Calculated properties

Q: What does rev-vdW-DF2 give for adsorbed SiH₂I₂ on the clean (001) surface of C54-TiSi₂ (adsorbed as the whole molecule, 0.64 per square nanometre) (remark: not checked against measurements; the thin slab distorts; the surface is metastable, as it has a lower form; at best metastable, as a reacted form is lower in r2SCAN+rVV10)?
A: The adsorption energy, negative when adsorption is favourable is -1.40 eV.

Q: What does optB88-vdW//rev-vdW-DF2 give for MoF3 adsorbed on Si-terminated hexagonal MoSi2(10-11) (remark: the same calculation in rev-vdW-DF2 missed its lab check; the surface itself rearranges; a bond is so stretched that an adsorbate may be little more than its pieces; some starts fell apart, so it may be short-lived)?
A: The surface binding energy of the adsorbate, E_b (negative if bound) is -3.88 eV and the reaction energy of formation from solid molybdenum, gaseous HF and gaseous H₂ is -2.71 eV.